DFT results

Q: What does r2SCAN+rVV10 give for Ga2S3 [I41md] (at 300 K)?
A: The phononic part of the thermal conductivity for heat flow along the crystallographic a axis is 5.7 W/mK, the lattice thermal conductivity along the b axis is 5.7 W/mK and the lattice thermal conductivity along the c axis is 4.7 W/mK.

Q: What does DFT (r2SCAN) give for La2ZnPtO6 [P21/c] (at 300 K)?
A: The phononic part of the thermal conductivity for heat flow along the crystallographic a axis is 4.3 W/mK, the lattice thermal conductivity along the b axis is 3.5 W/mK and the lattice thermal conductivity along the c axis is 4.5 W/mK.

Task: estimate the r2SCAN+rVV10 result for Zr₂Br₃Cl₃ [P-62m, No. 189] (at 300 K).
Answer: phonon thermal conductivity 2.2 W/mK, κ_lat without phonon-isotope scattering 2.2 W/mK, κph with boundary scattering for 100 nm grains 1.8 W/mK, thermal diffusivity of the lattice 1.6 mm²/s, volumetric heat capacity at constant volume 1.35 MJ/(m³ K) and anharmonic phonon linewidth as a percentage of phonon frequency (weighted by heat capacity) 2.9

Task: estimate the DFT (r2SCAN) result for MgGeN₂ [Cm, No. 8] (at 600 K).
Answer: phonon thermal conductivity 27 W/mK, κ_lat without phonon-isotope scattering 29 W/mK, κph with boundary scattering for 100 nm grains 16 W/mK, thermal diffusivity of the lattice 8.7 mm²/s, volumetric heat capacity at constant volume 3.16 MJ/(m³ K) and anharmonic phonon linewidth as a percentage of phonon frequency (weighted by heat capacity) 1.0

Task: estimate the DFT (r2SCAN) result for CaCTeO₅ [Pbca, No. 61] (at 600 K).
Answer: phononic part of the thermal conductivity for heat flow along the crystallographic a axis 1.0 W/mK, lattice thermal conductivity along the b axis 1.3 W/mK and lattice thermal conductivity along the c axis 1.0 W/mK

Task: estimate the DFT (r2SCAN) result for MgCrO₄ (magnesium chromium oxide) [Cmcm, No. 63] (at 300 K).
Answer: phononic part of the thermal conductivity for heat flow along the crystallographic a axis 13 W/mK, lattice thermal conductivity along the b axis 8.3 W/mK and lattice thermal conductivity along the c axis 7.3 W/mK

Task: estimate the r2SCAN+rVV10 result for Cu2HgSnTe2S2 [C2] (at 300 K).
Answer: phonon thermal conductivity 1.6 W/mK, κ_lat without phonon-isotope scattering 1.6 W/mK, κph with boundary scattering for 100 nm grains 0.97 W/mK, thermal diffusivity of the lattice 1.0 mm²/s, volumetric heat capacity at constant volume 1.57 MJ/(m³ K) and anharmonic phonon linewidth as a percentage of phonon frequency (weighted by heat capacity) 2.7

Q: What does DFT (r2SCAN) give for Ba₄PtTi₂O₁₀ (barium platinum titanium oxide) [Cmce, No. 64] (at 600 K)?
A: The phononic part of the thermal conductivity for heat flow along the crystallographic a axis is 1.5 W/mK, the lattice thermal conductivity along the b axis is 0.94 W/mK and the lattice thermal conductivity along the c axis is 1.3 W/mK.

Q: What does r2SCAN+rVV10 give for K₂PaSe₃ (potassium protactinium selenide) [C2/m, No. 12] (at 300 K)?
A: The phononic part of the thermal conductivity for heat flow along the crystallographic a axis is 2.4 W/mK, the lattice thermal conductivity along the b axis is 2.0 W/mK and the lattice thermal conductivity along the c axis is 1.4 W/mK.

Task: estimate the r2SCAN+rVV10 result for Ni₂P₂Se₃S₃ [P1, No. 1] (at 600 K).
Answer: phononic part of the thermal conductivity for heat flow along the crystallographic a axis 4.6 W/mK, lattice thermal conductivity along the b axis 4.5 W/mK and lattice thermal conductivity along the c axis 1.2 W/mK

Task: estimate the DFT (r2SCAN) result for Cs8Ta6O19 [I4/m] (at 600 K).
Answer: phonon thermal conductivity 0.40 W/mK, κ_lat without phonon-isotope scattering 0.40 W/mK, κph with boundary scattering for 100 nm grains 0.39 W/mK, thermal diffusivity of the lattice 0.22 mm²/s, volumetric heat capacity at constant volume 1.84 MJ/(m³ K) and anharmonic phonon linewidth as a percentage of phonon frequency (weighted by heat capacity) 6.7

Task: estimate the DFT (r2SCAN) result for BaAl₄Sb₂O₁₂ [I4/m, No. 87] (at 600 K).
Answer: phonon thermal conductivity 4.1 W/mK, κ_lat without phonon-isotope scattering 4.1 W/mK, κph with boundary scattering for 100 nm grains 3.2 W/mK, thermal diffusivity of the lattice 1.2 mm²/s, volumetric heat capacity at constant volume 3.30 MJ/(m³ K) and anharmonic phonon linewidth as a percentage of phonon frequency (weighted by heat capacity) 2.0

Task: estimate the DFT (r2SCAN) result for Ga₂Ti₇O₆ (gallium titanium oxide) [C2/m, No. 12] (at 600 K) (remark: metallic, and in good metals electrons carry most of the heat; by r2SCAN, their part is 6.8 W/(m K) at 300 K; the lattice part leaves out scattering by electrons, so may be too high).
Answer: phononic part of the thermal conductivity for heat flow along the crystallographic a axis 4.4 W/mK, lattice thermal conductivity along the b axis 6.5 W/mK and lattice thermal conductivity along the c axis 4.5 W/mK

Task: estimate the DFT (r2SCAN) result for CrOSe [C2/m, No. 12] (at 600 K).
Answer: phonon thermal conductivity 8.8 W/mK, κ_lat without phonon-isotope scattering 9.0 W/mK, κph with boundary scattering for 100 nm grains 5.6 W/mK, thermal diffusivity of the lattice 3.5 mm²/s, volumetric heat capacity at constant volume 2.54 MJ/(m³ K) and anharmonic phonon linewidth as a percentage of phonon frequency (weighted by heat capacity) 2.5

Q: What does r2SCAN+rVV10 give for PtSe₂ (platinum selenide) [R-3m, No. 166] (at 600 K)?
A: The phononic part of the thermal conductivity for heat flow along the crystallographic a axis is 40 W/mK, the lattice thermal conductivity along the b axis is 40 W/mK and the lattice thermal conductivity along the c axis is 1.1 W/mK.

Q: What does r2SCAN+rVV10 give for TlErP₂Se₆ [P2₁, No. 4] (at 300 K)?
A: The phonon thermal conductivity is 0.70 W/mK, the κ_lat without phonon-isotope scattering is 0.70 W/mK, the κph with boundary scattering for 100 nm grains is 0.51 W/mK, the thermal diffusivity of the lattice is 0.47 mm²/s, the volumetric heat capacity at constant volume is 1.49 MJ/(m³ K) and the anharmonic phonon linewidth as a percentage of phonon frequency (weighted by heat capacity) is 2.3.